Computed values

| crystal | symmetry | method | result |
|---|---|---|---|
| ScCaNaO₃ | C2/m, monoclinic | r2SCAN | volume 12.1 A^3/atom |
| SnPbBr₄ | Pmc2₁, orthorhombic | HSE06 | theoretical minimum direct energy gap 3.70 eV |
| Pt₅Sc₂ULu₂ | Cmcm, orthorhombic | r2SCAN | ΔE_f -1.23 eV per atom |
| ZnLu₂BaO₅ | I4/mcm, tetragonal | r2SCAN | theoretical band gap E_g 4.00 eV |